First-principles data

Calculations on HfSnSe2Te2 (space group P-3m1) with r2SCAN+D3(BJ) yield a lowest optical phonon frequency at Γ (imaginary shown as negative) of 21.64 cm^-1.
Calculations on delafossite CuInO2 (+1.2% shear, axes [11-20] and [1-100]) with r2SCAN yield a lowest optical phonon frequency at Γ (imaginary shown as negative) of 127.4 cm^-1.
With PBEsol, we obtain for Cs2Na2ZrS3Se (space group P1) a lowest optical phonon frequency at Γ (imaginary shown as negative) of 32.17 cm^-1, an average electronic part of the relative permittivity of 3.275 and a polarization-averaged long-wavelength refractive index of 1.810.
With PET-OMat-S (machine-learned potential), we obtain for GeSi10C (space group P3m1) a lowest optical phonon frequency at Γ (imaginary shown as negative) of 66.51 cm^-1.
With r2SCAN+D3(BJ)-ATM, we obtain for CsScS2 (space group P6_3/mmc) (at 3 GPa) a lowest optical phonon frequency at Γ (imaginary shown as negative) of 55.25 cm^-1, an average electronic part of the relative permittivity of 5.532, a polarization-averaged long-wavelength refractive index of 2.352 and an optical birefringence (extraordinary minus ordinary) of -0.183.
With LDA, we obtain for γ-MoC ((0001) plane strained biaxially by -2%) a lowest optical phonon frequency at Γ (imaginary shown as negative) of 578.3 cm^-1.
With PET-OMat-S+D3(BJ) (machine-learned potential), we obtain for ZnIn3SbTe4 (space group P1) (in the ZnIn3AsTe4 lattice) a lowest optical phonon frequency at Γ (imaginary shown as negative) of 49.50 cm^-1.
With LDA, we obtain for ordered BiClI1.5Br0.5 (space group P1) a lowest optical phonon frequency at Γ (imaginary shown as negative) of 30.52 cm^-1.
Calculations on MgPtPd2 (space group P4/mmm) (+1% biaxial strain in the (001) plane) with optPBE-vdW yield a lowest optical phonon frequency at Γ (imaginary shown as negative) of 113.4 cm^-1.
Calculations on Ag2HgGeS3Te (space group Cm) with SevenNet-0 (machine-learned potential) yield a lowest optical phonon frequency at Γ (imaginary shown as negative) of 22.61 cm^-1.
Calculations on Sn2PbGeSe2Te2 (space group Pm) ((001) plane strained biaxially by +0.8%) with r2SCAN+rVV10 yield a lowest optical phonon frequency at Γ (imaginary shown as negative) of 24.26 cm^-1.
Calculations on ordered Cs0.5Rb0.5LiTe (space group P4mm) (in the CsRbLi2Se2 lattice) with r2SCAN yield a lowest optical phonon frequency at Γ (imaginary shown as negative) of 58.56 cm^-1, an average electronic part of the relative permittivity of 4.613, a polarization-averaged long-wavelength refractive index of 2.148 and an optical birefringence (extraordinary minus ordinary) of -0.076.
Calculations on ZrAgGa2 (space group P4/mmm) (at 1.5 GPa) with HISS yield a lowest optical phonon frequency at Γ (imaginary shown as negative) of 98.07 cm^-1.
With r2SCAN, we obtain for Cs6OTe2 (space group Fm-3m) a lowest optical phonon frequency at Γ (imaginary shown as negative) of 22.79 cm^-1, an average lattice thermal conductivity at 300 K of 0.384 W/(m·K) and a mean κ_lat of the monoisotopic crystal at T = 300 K of 0.385 W/(m·K).
With PET-MAD-S 1.6 (machine-learned potential), we obtain for ordered In0.5Ga0.25Al0.25P (space group P3m1) (at 6 GPa) a lowest optical phonon frequency at Γ (imaginary shown as negative) of 42.93 cm^-1.
With PET-OMat-S (machine-learned potential), we obtain for Mg5Au3 (space group Cmmm) a lowest optical phonon frequency at Γ (imaginary shown as negative) of 31.16 cm^-1.